{"formula": "KB6", "sg": "Pm-3m", "xc": "r²SCAN, quasi-harmonic to first order", "r2SCAN-calculated average linear thermal expansivity at T = 300 K [10⁻⁶/K]": 4.9, "average linear thermal expansion coefficient from 300 to 1000 K calculated with r2SCAN [10⁻⁶/K]": 7.2, "r2SCAN-calculated mean Grüneisen constant at 300 K": 0.86}
{"formula": "Cu₁₆Si₁₁O₂₄", "sg": "P-4, #81", "case": "wavelength: 633, thickness: 10", "xc": "r2SCAN", "lowest plasma energy E_p over electric-field directions [eV]": 0.00, "intermediate-to-maximum principal plasma frequency ratio": 1, "633 nm reflectivity [%]": 36, "localised surface plasmon Q factor (−ε_1/ε_2) for 633 nm light": 0.00, "perceptual lightness L*": 62, "a* (redness/greenness)": 0.00}
{"formula": "TiNbSbO₆", "sg": "C2, #5", "case": "gap: G0W0, wavelength: 589, thickness: 500", "xc": "r²SCAN with independent particles and G0W0's gap", "spread of the absorption onset energy E_onset between polarisations [eV]": 0.30, "absorption coefficient at 589 nm [per μm]": 0.00, "high-frequency dielectric constant ε_∞ in the independent-particle approximation": 5.29, "Abbe number (ν_d)": 20.6}
{"formula": "TbNbRu₂", "sg": "Fm-3m, #225", "xc": "r2SCAN", "remark": "4f moments left out", "net magnetization [μB/atom]": 0.0}
{"formula": "Zr6CuBi2", "sg": "P-62m", "xc": "PBEsol", "resistivity of a square wire of width 8 nm at 300 K [μΩ·cm]": 37.1}
{"formula": "KNbN₂", "sg": "I-42d, #122", "xc": "a fit to the RPA's screening (on r²SCAN's bands)", "screening wavenumber [Å⁻¹]": 1.25}
{"formula": "HTeO₂F", "sg": "P2₁2₁2₁, #19", "xc": "r²SCAN+D4", "theoretical E_gap [eV]": 4.1}
{"formula": "BaAu₂P₄", "sg": "Fddd, #70", "xc": "r2SCAN", "optical dielectric constant": 11.91}